Simulation summary

[DFT (PBEsol)] SnSi₂Ge₃ [Imm2, no. 44], neutral antisite silicon on the tin sublattice, 30-atom host supercell, chemical potentials taken from the elemental phases (remark: doubtful: it includes the strain energy of another functional's geometry): E_f = -0.03 eV
[PBE+D3(BJ)] Al₂PAs [R3m, no. 160], (112̄0) slab, t_film = 7.9 Å: conduction band minimum below the vacuum level = 4.33 eV
[PET-MAD-S 1.6 (machine-learned potential)] Ga₂Al₃As₄Sb [R3m, no. 160], (112̄0) slab, t_film = 6.1 Å: surface energy per unit area = 0.76 J m⁻²
[HSE06@PBE] SnSi₂O₆ [C2, no. 5], neutral tin vacancy, supercell size: 36 atoms: calculated energy separation between the highest filled and lowest empty states = 2.670 eV, net spin magnetisation per cell = 4 μB, maximum local spin moment = 0.481 μB
[r2SCAN meta-GGA] L12 HfAl₃: density of states N(E) averaged over approximately E_F ± 0.2 eV = 0.422 states/eV per atom
[HSE06@PBE] Ge₅STe₄ [Cm, no. 8], (010) slab, t_film = 6.1 Å: calculated band gap = 0.75 eV
[DFT (PBE)] PbFe₂ZrO₆ [R3, no. 146], neutral iron vacancy (site 2 of 2), supercell size: 30 atoms (remark: not the ground state): spin polarisation in the vicinity of the Fermi level = -43.40 %, net spin magnetisation per cell = 19.99 μB, maximum local spin moment = 3.560 μB
[MACE-MPA-0+D3(BJ) (machine-learned potential)] Zr₂SSe₃ [Cm, no. 8], 2D slab, 3-layer slab: energy of cleavage = 0.45 J m⁻²
[PW91] NbSi3C4 [P3m1] (remark: doubtful: it includes the strain energy of another functional's geometry): ΔE_f = -0.07 eV per atom
[PET-MAD-S 1.6 (machine-learned potential)] LiSi2N3 [Cmc21]: ΔE_f = -1.34 eV per atom
[DFT (PBE)] HfZrS₄, neutral antisite hafnium on the zirconium sublattice in a sheet, 36-atom host supercell, chemical potentials taken from the elemental phases (remark: doubtful: it includes the strain energy of another functional's geometry): E_f = -0.03 eV
[PBE+D3(BJ)] CdI2-type MgCl₂, neutral magnesium vacancy, supercell size: 27 atoms: average nearest-neighbor outward relaxation at the defect site = 0.061 Å, greatest distance moved by any host atom = 0.063 Å
[DFT-LDA] IrPtGe₂ [Pmn2₁, no. 31], (100) slab, t_film = 3.6 Å: average nearest-neighbor distance ⟨d_NN⟩ = 2.445 Å, slab thickness between the outermost nuclei = 2.637 Å, separation of the closest pair of atoms = 2.445 Å
[r2SCAN meta-GGA] Pb2SeS [P4/mmm]: B_0 = 54 GPa
[DFT (PBEsol)] Ta₂C [I4/mcm, no. 140]: density of states N(E) averaged over approximately E_F ± 0.4 eV = 0.451 states/eV per atom
[SevenNet-0 (machine-learned potential)] La₂ScInO₆ [P2₁/c, no. 14] (remark: without LO-TO splitting): highest-frequency Γ mode without LO–TO splitting = 597 cm-1